Computed values

compound & system & method & remark & result \\
\hline
an isolated pair of neutral Pd and Pb atoms & lowest electronic state found, head-on collision, by centre-of-mass energy & scalar-relativistic CCSD(T) & not checked against measurements; lacks spin-orbit coupling, which matters here & minimum interatomic separation R_min in a collision at 1 eV 1.971 Å; minimum interatomic separation R_min in a collision at 3 eV 1.894 Å; minimum interatomic separation R_min in a collision at 10 eV 1.738 Å; minimum interatomic separation R_min in a collision at 30 eV 1.536 Å; minimum interatomic separation R_min in a collision at 100 eV 1.270 Å \\
an isolated pair of neutral Y and Ir atoms & lowest electronic state found, head-on collision, by centre-of-mass energy & scalar-relativistic CCSD(T) & not checked against measurements; lacks spin-orbit coupling, which matters here & minimum interatomic separation R_min in a collision at 1 eV 1.698 Å; minimum interatomic separation R_min in a collision at 3 eV 1.655 Å; minimum interatomic separation R_min in a collision at 10 eV 1.549 Å; minimum interatomic separation R_min in a collision at 30 eV 1.390 Å; minimum interatomic separation R_min in a collision at 100 eV 1.166 Å \\
single gas-phase pair of neutral Na and Cs atoms & head-on impact, CM-frame energies, lowest electronic state obtained & scalar-relativistic LDA & not checked against measurements & minimum interatomic separation R_min in a collision at 1 eV 2.355 Å; minimum interatomic separation R_min in a collision at 3 eV 2.058 Å; minimum interatomic separation R_min in a collision at 10 eV 1.700 Å; minimum interatomic separation R_min in a collision at 30 eV 1.363 Å; minimum interatomic separation R_min in a collision at 100 eV 1.016 Å; minimum interatomic separation R_min in a collision at 300 eV 0.769 Å \\
single gas-phase pair of neutral As and Tc atoms & head-on impact, CM-frame energies, lowest electronic state obtained & scalar-relativistic MP2 & not checked against measurements & minimum interatomic separation R_min in a collision at 1 eV 1.759 Å; minimum interatomic separation R_min in a collision at 3 eV 1.690 Å; minimum interatomic separation R_min in a collision at 10 eV 1.545 Å; minimum interatomic separation R_min in a collision at 30 eV 1.355 Å; minimum interatomic separation R_min in a collision at 300 eV 0.861 Å; minimum interatomic separation R_min in a collision at 1000 eV 0.623 Å \\
single gas-phase pair of neutral Mn and Cd atoms & head-on impact, CM-frame energies, lowest electronic state obtained & scalar-relativistic CCSD(T) & not checked against measurements & minimum interatomic separation R_min in a collision at 1000 eV 0.607 Å; minimum interatomic separation R_min in a collision at 3000 eV 0.429 Å \\
neutral Cr atom interacting with a second neutral Cr atom in vacuum & head-on impact, CM-frame energies, lowest electronic state obtained & scalar-relativistic LDA & not checked against measurements & minimum interatomic separation R_min in a collision at 1 eV 1.310 Å; minimum interatomic separation R_min in a collision at 3 eV 1.270 Å; minimum interatomic separation R_min in a collision at 10 eV 1.183 Å; minimum interatomic separation R_min in a collision at 30 eV 1.053 Å; minimum interatomic separation R_min in a collision at 100 eV 0.863 Å; minimum interatomic separation R_min in a collision at 300 eV 0.684 Å \\
single gas-phase pair of neutral Mg and Tl atoms & head-on impact, CM-frame energies, lowest electronic state obtained & scalar-relativistic r²SCAN & not checked against measurements & minimum interatomic separation R_min in a collision at 1000 eV 0.563 Å; minimum interatomic separation R_min in a collision at 3000 eV 0.3898 Å \\
single gas-phase pair of neutral Rh and Pd atoms & head-on impact, CM-frame energies, lowest electronic state obtained & scalar-relativistic LDA & not checked against measurements & minimum interatomic separation R_min in a collision at 1 eV 1.776 Å; minimum interatomic separation R_min in a collision at 3 eV 1.711 Å; minimum interatomic separation R_min in a collision at 10 eV 1.575 Å; minimum interatomic separation R_min in a collision at 30 eV 1.387 Å; minimum interatomic separation R_min in a collision at 100 eV 1.144 Å; minimum interatomic separation R_min in a collision at 300 eV 0.917 Å \\
single gas-phase pair of neutral Mg and Hg atoms & head-on impact, CM-frame energies, lowest electronic state obtained & scalar-relativistic Hartree-Fock & not checked against measurements & minimum interatomic separation R_min in a collision at 1000 eV 0.561 Å; minimum interatomic separation R_min in a collision at 3000 eV 0.3878 Å \\
single gas-phase pair of neutral H and Rh atoms & head-on impact, CM-frame energies, lowest electronic state obtained & scalar-relativistic MP2 & not checked against measurements & minimum interatomic separation R_min in a collision at 1000 eV 0.1903 Å; minimum interatomic separation R_min in a collision at 3000 eV 0.1021 Å \\
single gas-phase pair of neutral Br and W atoms & head-on impact, CM-frame energies, lowest electronic state obtained & scalar-relativistic PBE0 & not checked against measurements; lacks spin-orbit coupling, which matters here & minimum interatomic separation R_min in a collision at 1 eV 1.868 Å; minimum interatomic separation R_min in a collision at 3 eV 1.799 Å; minimum interatomic separation R_min in a collision at 10 eV 1.642 Å; minimum interatomic separation R_min in a collision at 30 eV 1.434 Å; minimum interatomic separation R_min in a collision at 100 eV 1.166 Å \\
single gas-phase pair of neutral Fe and Sr atoms & head-on impact, CM-frame energies, lowest electronic state obtained & scalar-relativistic CCSD(T) & not checked against measurements & minimum interatomic separation R_min in a collision at 1 eV 2.300 Å; minimum interatomic separation R_min in a collision at 30 eV 1.267 Å; minimum interatomic separation R_min in a collision at 100 eV 1.011 Å; minimum interatomic separation R_min in a collision at 300 eV 0.801 Å; minimum interatomic separation R_min in a collision at 3000 eV 0.4034 Å \\
single gas-phase pair of neutral Ge and Sr atoms & head-on impact, CM-frame energies, lowest electronic state obtained & scalar-relativistic CCSD(T) & not checked against measurements & minimum interatomic separation R_min in a collision at 1000 eV 0.614 Å; minimum interatomic separation R_min in a collision at 3000 eV 0.4299 Å \\
an isolated pair of neutral Cu and Nb atoms & lowest electronic state found, head-on collision, by centre-of-mass energy & scalar-relativistic MP2 & not checked against measurements; less sure, as one determinant describes the pair poorly & minimum interatomic separation R_min in a collision at 10 eV 1.498 Å; minimum interatomic separation R_min in a collision at 30 eV 1.281 Å; minimum interatomic separation R_min in a collision at 100 eV 1.031 Å \\
an isolated pair of neutral Rb and Sr atoms & lowest electronic state found, head-on collision, by centre-of-mass energy & scalar-relativistic ωB97M-V & not checked against measurements & minimum interatomic separation R_min in a collision at 1 eV 3.091 Å; minimum interatomic separation R_min in a collision at 3 eV 2.475 Å; minimum interatomic separation R_min in a collision at 10 eV 1.954 Å; minimum interatomic separation R_min in a collision at 30 eV 1.573 Å; minimum interatomic separation R_min in a collision at 100 eV 1.204 Å; minimum interatomic separation R_min in a collision at 300 eV 0.900 Å \\
an isolated pair of neutral Nb and Ba atoms & lowest electronic state found, head-on collision, by centre-of-mass energy & scalar-relativistic ωB97M-V & not checked against measurements & minimum interatomic separation R_min in a collision at 1 eV 2.135 Å; minimum interatomic separation R_min in a collision at 3 eV 1.990 Å; minimum interatomic separation R_min in a collision at 10 eV 1.780 Å; minimum interatomic separation R_min in a collision at 30 eV 1.540 Å; minimum interatomic separation R_min in a collision at 100 eV 1.250 Å; minimum interatomic separation R_min in a collision at 300 eV 0.976 Å \\
single gas-phase pair of neutral H and Y atoms & head-on impact, CM-frame energies, lowest electronic state obtained & scalar-relativistic ωB97M-V & not checked against measurements & minimum interatomic separation R_min in a collision at 1 eV 1.268 Å; minimum interatomic separation R_min in a collision at 3 eV 1.173 Å; minimum interatomic separation R_min in a collision at 10 eV 0.979 Å; minimum interatomic separation R_min in a collision at 30 eV 0.754 Å; minimum interatomic separation R_min in a collision at 100 eV 0.518 Å; minimum interatomic separation R_min in a collision at 300 eV 0.3258 Å \\
single gas-phase pair of neutral N and Si atoms & head-on impact, CM-frame energies, lowest electronic state obtained & scalar-relativistic PBE0 & not checked against measurements; the basis may hold a barely bound electron too tightly & minimum interatomic separation R_min in a collision at 3000 eV 0.1746 Å \\
single gas-phase pair of neutral Sn and Ir atoms & head-on impact, CM-frame energies, lowest electronic state obtained & scalar-relativistic PBE0 & not checked against measurements & minimum interatomic separation R_min in a collision at 1000 eV 0.752 Å; minimum interatomic separation R_min in a collision at 3000 eV 0.554 Å \\
single gas-phase pair of neutral Cu and Zr atoms & head-on impact, CM-frame energies, lowest electronic state obtained & scalar-relativistic MP2 & not checked against measurements & minimum interatomic separation R_min in a collision at 300 eV 0.808 Å; minimum interatomic separation R_min in a collision at 1000 eV 0.604 Å; minimum interatomic separation R_min in a collision at 3000 eV 0.4231 Å \\
single gas-phase pair of neutral C and Pd atoms & head-on impact, CM-frame energies, lowest electronic state obtained & scalar-relativistic Hartree-Fock & not checked against measurements & minimum interatomic separation R_min in a collision at 1000 eV 0.4088 Å; minimum interatomic separation R_min in a collision at 3000 eV 0.2638 Å \\
single gas-phase pair of neutral Ru and Ir atoms & head-on impact, CM-frame energies, lowest electronic state obtained & scalar-relativistic MP2 & not checked against measurements; lacks spin-orbit coupling, which matters here; far from CCSD(T), as second order isn't enough & minimum interatomic separation R_min in a collision at 1 eV 1.677 Å; minimum interatomic separation R_min in a collision at 3 eV 1.632 Å; minimum interatomic separation R_min in a collision at 10 eV 1.530 Å \\
single gas-phase pair of neutral N and Sr atoms & head-on impact, CM-frame energies, lowest electronic state obtained & scalar-relativistic ωB97M-V & not checked against measurements & minimum interatomic separation R_min in a collision at 1000 eV 0.4113 Å; minimum interatomic separation R_min in a collision at 3000 eV 0.2634 Å \\
single gas-phase pair of neutral Rb and Ru atoms & head-on impact, CM-frame energies, lowest electronic state obtained & scalar-relativistic ωB97M-V & not checked against measurements & minimum interatomic separation R_min in a collision at 1000 eV 0.654 Å; minimum interatomic separation R_min in a collision at 3000 eV 0.4669 Å \\